Simulation summary

Compound & Symmetry & Case & Method & Remark & Result \\
\hline
SrAuPb2 & Cmcm & - & PET-OMAD-S (machine-learned potential) & - & highest zone-centre vibration of the computed cell 131.7 cm⁻¹ \\
PdPtZr$_{3}$Hf$_{3}$ & R$\bar{3}$, no. 148 & m/n superlattice, m = 2, n = 2 & DFT (r2SCAN) & - & volume 20.0 Å³/atom \\
Fe4Co2MnNi & Pmmm & 1 + 1 superlattice & DFT-PBEsol & doubtful & volume 10.6 Å³/atom \\
PbCsP & R3m, no. 160 & - & hybrid DFT (HSE06) & - & volume 35.9 Å³/atom \\
Mo$_{2}$V$_{4}$TiHfN$_{4}$ & Pmm2, no. 25 & m/n superlattice, m = 1, n = 1 & r2SCAN+rVV10 & doubtful: it includes the strain energy of another functional's geometry & energy of formation -0.95 eV/atom \\
GaAl$_{4}$Co$_{4}$Ge & P$\bar{3}$m1, no. 164 & m/n superlattice, m = 2, n = 2 & DFT-PBEsol & - & energy of formation -0.42 eV/atom \\
Pt$_{2}$FeCr & Pmm2, no. 25 & - & DFT-PBEsol & not the ground state; doubtful & energy of formation -0.17 eV/atom \\
Sn$_{2}$AuAgPd$_{4}$ & P4/mmm, no. 123 & m/n superlattice, m = 1, n = 1 & PET-MAD-S 1.6 (machine-learned potential) & - & energy of formation -0.37 eV/atom \\
Al$_{2}$MgSe$_{2}$S$_{2}$ & C2, no. 5 & m/n superlattice, m = 1, n = 1 & DFT-PBEsol & - & bulk modulus 38 GPa \\
Al$_{4}$RuOs & Pmc2$_{1}$, no. 26 & m/n superlattice, m = 1, n = 1 & DFT-PBEsol & - & bulk modulus 182 GPa \\
YGe$_{2}$ & C2/m, no. 12 & - & DFT-PBEsol & - & energy of formation -0.61 eV/atom \\
RuMoSi & P$\bar{6}$m2, no. 187 & - & WC & - & density of states within about 0.4 eV of the Fermi level 0.479 states/eV per atom \\
3R-TaSe$_{2}$ & R3m, no. 160 & - & DFT (r2SCAN) & - & density of states within about 0.4 eV of the Fermi level 0.628 states/eV per atom \\
InNb$_{2}$Ta & P2/c, no. 13 & m/n superlattice, m = 2, n = 2 & SevenNet-l3i5 (machine-learned potential) & - & energy of formation 0.24 eV/atom \\
CoMn$_{3}$ & P$\bar{6}$m2, no. 187 & - & MEAM (force field) & - & elastic constant C44 33.56 GPa; Poisson's ratio (Hill average) 0.367; longitudinal speed of sound in a polycrystal 5.235 km/s; transverse speed of sound in a polycrystal 2.399 km/s; elastic Debye temperature 351.8 K \\
SnSr$_{6}$SiO$_{2}$ & P4/mmm, no. 123 & m/n superlattice, m = 1, n = 1 & hybrid DFT (HSE06) & doubtful: the gap is so narrow that the bands may be inverted & hole mass (harmonic mean over directions) 0.059 m_e \\